Ti-Pt-Pd compound TiPt9Pd2 (space group No. 123) by HSEsol -> near-Fermi-level density of states (DOS, window half-width ≈ 0.4 eV) 0.783 states/eV per atom
CoAgCu4 (space group P4mm) by EAM (force field) (remark: without LO-TO splitting) -> highest Γ-point phonon frequency 266 cm-1
hafnium aluminum nitride Hf5Al2N3 (space group No. 166), neutral Al vacancy (VAl), 40-atom cell, from the pure elements by r2SCAN+SOC (remark: doubtful: it includes the strain energy of another functional's geometry) -> ΔEf 3.46 eV
In8TeS2Se5 (space group No. 6), sheet, 1 layer by MACE-MPA-0+D3(BJ) (machine-learned potential) -> cleavage energy 0.29 J m⁻²
Ga3NP2 (space group No. 44) by PBEsol+D3(BJ) (remark: doubtful: it includes the strain energy of another functional's geometry) -> ΔHf -0.35 eV atom⁻¹
scandium cobalt silicide Sc2Co3Si (space group No. 194), Ge substitutional on Si (GeSi), 1 in 6 by DFT (PBEsol) -> near-Fermi-level density of states (DOS, window half-width ≈ 0.4 eV) 0.994 states/eV per atom
barium thallium antimonide BaTlSb (space group No. 186) by DFT (PBEsol) -> ΔHf -0.68 eV atom⁻¹
cadmium zinc sulfide CdZn2S3 (space group No. 8), Ag substitutional on Cd (AgCd) (site 2 of 2), 1 in 6 by DFT (PBEsol) -> computed largest gap near EF 1.395 eV, computed energy separation between the highest filled and lowest empty states 0.000 eV
magnesium mercury zinc telluride MgHg2Zn2Te5 (space group No. 160), (11-20) facet, 4.5 Å film by MS0 (remark: doubtful: it includes the strain energy of another functional's geometry) -> surface energy σ 0.19 J m⁻²
hafnium iron germanide HfFeGe (space group No. 129) by DFT (r2SCAN) (remark: doubtful: the average over energy may be far from the value at the Fermi level itself, and can even change the other way) -> near-Fermi-level density of states (DOS, window half-width ≈ 0.4 eV) 0.598 states/eV per atom
HfVO4 (space group C2/m) by vdW-DF2 -> largest atomic spin magnetic moment 0.943 Bohr magnetons
Bi2STeI2, neutral S-on-Te antisite in a sheet, 36-atom cell by HISS (remark: doubtful) -> ionization potential 6.91 eV
W-Rh compound WRh3 (space group No. 194), Nb substitutional on Rh (NbRh), 1 in 18 by SevenNet-0 (machine-learned potential) -> substitution energy E_sub -0.36 eV
yttrium zirconium nitride YZr2N3 (space group No. 164), (11-20) facet, 9.8 Å film by BEEF-vdW -> near-Fermi-level density of states (DOS, window half-width ≈ 0.2 eV) 0.392 states/eV per atom
Ca-Pd-Ag-Zn compound CaPdAgZn (space group No. 160), (11-20) facet, 8.8 Å film by DFT (PBEsol) -> near-Fermi-level density of states (DOS, window half-width ≈ 0.2 eV) 0.449 states/eV per atom
Hf-Ti-In compound Hf2Ti4In3 (space group No. 12), (100) facet, 13.8 Å film by r2SCAN+D3(BJ) -> near-Fermi-level density of states (DOS, window half-width ≈ 0.2 eV) 0.857 states/eV per atom